{"compound": "In2MoO6(101) surface", "space_group": "P42/mnm, #136", "system": "top layer InO, then O", "method": "r2SCAN", "mean of the two principal surface stresses (tension positive) [N/m]": -2.9}
{"compound": "ordered In0.5Ga0.5N(100) surface", "space_group": "Pmc21, #26", "system": "top layer InN, then GaN, from the bulk band edges", "method": "HSE06", "ionization potential (IP) [eV]": 5.32}
{"compound": "Ca3Al2As4", "space_group": "C2/c, #15", "method": "r2SCAN", "energy above the convex hull [meV atom⁻¹]": 0.0, "cohesive energy (E_coh) [eV/atom]": 3.92, "D_calc [g/cc]": 3.61, "measured": "density = 3.71 g/cm³ (X-ray density, X-ray diffraction)"}
{"compound": "wurtzite magnesium selenide", "system": "bromine substituting for selenium, growth conditions most conducive to defect formation", "method": "r²SCAN+rVV10 with HSE06 band edges", "defect formation energy ΔHD,q (q = +1, EF = EV) [eV]": -2.06, "defect formation energy ΔHD,q (q = 0, EF = EV) [eV]": 1.55, "defect formation energy ΔHD,q (q = -1, EF = EV) [eV]": 5.90}
{"compound": "CaRu2O6(10-10) surface", "space_group": "P-31m, #162", "system": "top layer 2 O, then Ru, from the bulk band edges", "method": "r2SCAN", "ionization potential (IP) [eV]": 6.92}
{"compound": "BaLa2In2O7", "space_group": "P42/mnm, #136", "system": "self-localized electron", "method": "r2SCAN", "remark": "no self-trapped carrier was found", "trapping energy E_trap [eV]": 0.00}
{"compound": "monoclinic hafnium molybdate", "space_group": "C2/c, #15", "system": "fluorine substituting for oxygen, crystallographic site 8f, atomic coordinates (0.09, 0.11, 0.58)", "method": "r²SCAN with HSE06 band edges", "remark": "further charges may be stable", "ZPL position for hole capture by a center of charge 0 [eV]": 3.45, "relaxation energy for hole capture in charge state 0 [eV]": 0.92, "average phonon energy for hole capture in charge state 0 [meV]": 80, "lower-bound estimate of the Huang–Rhys parameter S for hole trapping in charge state 0": 11.6, "classical barrier for nonradiative hole capture in charge state 0 [eV]": 1.73, "emission maximum assuming radiative hole capture by a center of charge 0 [eV]": 2.52}
{"compound": "K2SnBr6 (potassium hexabromostannate(IV))", "space_group": "P4/mnc, #128", "system": "(100) surface plane, top layer half a layer of Br, then half a layer of Br and K2SnBr2, from the bulk band edges", "method": "r²SCAN+rVV10", "ionization potential (IP) [eV]": 7.15}
{"compound": "Ba3MgSb2O9", "space_group": "P63/mmc", "system": "(10-12) surface, ending in 2 O over half a plane of Ba4O2, O, Sb and BaO", "method": "r2SCAN", "O surface-atom displacement along the outward normal, referenced to the slab center [Å]": -0.21}
{"compound": "bixbyite diindium trioxide", "system": "indium-vacancy-assisted migration of indium-site beryllium, charge state -4", "method": "HSE06", "remark": "The guest and the vacancy have formal charges of one sign, so they may repel, and be kept together only by the definition; this method missed its lab check", "barrier to long-range migration in 3D [eV]": 1.93}
{"compound": "Cs2Pt(NO3)5", "space_group": "P3221, #154", "method": "r2SCAN", "magnetic moment [μB/atom]": 0.04}
{"compound": "BaMgO2", "space_group": "P4/nmm", "system": "Mg vacancy", "method": "HSE06", "(1−/2−) defect level above the top of the valence band [eV]": 1.05, "(1−/2−) defect level below the bottom of the conduction band [eV]": 3.13}
{"compound": "CaAlO(BO3)", "space_group": "Ccc2, #37", "system": "beryllium substituting for boron, growth conditions most conducive to defect formation", "method": "r²SCAN with HSE06 band edges", "midgap formation energy [eV]": 1.42}
{"compound": "AgCd2GaS4", "space_group": "I-42m, #121", "system": "gallium-site vacancy", "method": "r²SCAN with HSE06 band edges", "remark": "further charges may be stable", "ZPL of the conduction-band-to-defect transition (initial charge state 0) [eV]": 1.05, "relaxation energy for electron capture in charge state 0 [eV]": 0.20, "mean energy of the phonons coupled to electron capture by a center of charge 0 [meV]": 23, "Huang–Rhys factor S (lower bound, electron capture, q = 0)": 8.5, "classical barrier for electron capture by multiphonon emission at a center of charge 0 [eV]": 0.92, "emission peak energy for radiative electron capture in charge state 0 [eV]": 0.85}
{"compound": "cubic BaF2", "space_group": "Fm-3m", "system": "interstitial H, in the growth that favours it most", "method": "r²SCAN with HSE06 band edges", "midgap formation energy [eV]": 1.34}
{"compound": "chalcopyrite cadmium silicon diarsenide", "space_group": "I-42d, #122", "system": "interstitial hydrogen atom, growth conditions most conducive to defect formation", "method": "r²SCAN with HSE06 band edges", "defect formation energy ΔHD,q (q = +1, EF = EV) [eV]": 0.92, "defect formation energy ΔHD,q (q = -1, EF = EV) [eV]": 2.60}